DFT results

Eu$_3$Zn$_6$As$_4$P$_2$ [C2/m, no. 12] was studied in r2SCAN, where its magnetic moment equals 1.40 Bohr magnetons per atom. The (101) surface of Zr2Rh [I4/mcm] (6.3 Å film) was studied in r2SCAN, where its surface energy per unit area equals 1.84 J/m^2. the 4H-silicon carbide (10$\bar{1}$0) surface (H-terminated 10.7 Å slab) was studied in LDA, where its CBM depth below vacuum equals 2.59 eV. The (010) surface of WSiGe [Cmmm] (15.9 Å film) was studied in RPBE (remark: doubtful: it includes the strain energy of another functional's geometry), where its surface energy per unit area equals 1.52 J/m^2. AlGaP2 [P-4m2] was studied in PBEsol, where its static dielectric constant ε$_0$ equals 11.6. A neutral Y vacancy in Sc4YN5 [C2/m] (50-atom cell, from the pure elements) was studied in MACE-MPA-0 (machine-learned potential), where its formation enthalpy equals 6.67 eV. A film, in (100) orientation, of WRuO$_4$ (film thickness ca. 10 Å, Miller indices {110} in the underlying tetragonal lattice, S substitution at the outermost O positions) was studied in HSE06, where its largest atomic spin magnetic moment equals 0.783 μ_B. Within PET-OMAD-S+D3(BJ) (machine-learned potential), a neutral Al-on-In antisite (site 3 of 5) in In$_5$AlP$_2$As$_4$ [Pm, no. 6] (24-atom cell, chemical potentials of the pure elements) is found to have a formation enthalpy of -0.51 eV. Within r2SCAN+rVV10, an isolated sheet of SnGe$_2$S$_3$Se$_3$ [P31m, no. 157] (2L) (remark: doubtful) is found to have a CBM depth below vacuum of 5.40 eV. Within r2SCAN, a (001) film of Ag (about 12 Å thick) is found to have a work function Φ of 4.25 eV. Within MACE-MPA-0 (machine-learned potential), Ga4Te3SSe2 [P1] is found to have a modulus of rigidity (Hill average) of 17.10 GPa, an E$_{Hill}$ of 42.25 GPa, a maximum phonon frequency at Γ (simulation cell) of 283.5 1/cm, a ΔH$_{mix}$ relative to Ga$_2$S$_2$Se (Cc) and Ga$_2$Te$_2$Se (Cc) of 15.91 meV atom⁻¹, a ν$_H$ of 0.235 and a polycrystalline longitudinal sound velocity of 3.204 km/s. Within PBE+D3, Cd$_2$SSe [P4/mmm, no. 123] (remark: doubtful) is found to have a density of states N(E) averaged over approximately E$_F$ ± 0.4 eV of 0.109 states/eV per atom. A neutral Si monovacancy (site 4 of 4) in SnSi$_4$C$_5$ [P3m1, no. 156] (30 atoms/cell) was studied in LDA (remark: doubtful), where its total spin magnetic moment of the cell equals 0.192 μ_B and its largest atomic spin magnetic moment equals 0.099 μ_B. Within PBE, the (010) surface of FeNiB2 [Pmn21] (15.6 Å film) (remark: doubtful) is found to have a density of states N(E) averaged over approximately E$_F$ ± 0.2 eV of 0.637 states/eV per atom. Cu replacing Ni in CoNiSi$_4$ [R$\bar{3}$m, no. 166] (site fraction 1/4) was studied in PBEsol, where its density of states N(E) averaged over approximately E$_F$ ± 0.4 eV equals 0.198 states/eV per atom. Within rev-vdW-DF2, Sb replacing Ge in B20 rhodium germanide (site fraction 1/16) is found to have a density of states N(E) averaged over approximately E$_F$ ± 0.4 eV of 0.303 states/eV per atom.